Compound	Symmetry	Functional	Remark	Result
Al2 Mg1 Se3 Te1	No. 1	r²SCAN+rVV10 and r²SCAN	signs depend on the cell's orientation	d31 coefficient -1.1 pC/N; d32 coefficient 2.6 pC/N; d33 coefficient -1.6 pC/N; d34 coefficient 0.7 pC/N; d35 coefficient -1.7 pC/N; d36 coefficient 7.8 pC/N
Ga1 In1 S3 Se1 Zn1	No. 1	r2SCAN	signs depend on the cell's orientation	d21 coefficient 0.0 pC/N; d22 coefficient 0.2 pC/N; d23 coefficient -0.1 pC/N; d24 coefficient -2.7 pC/N; d25 coefficient -4.6 pC/N; d26 coefficient 0.4 pC/N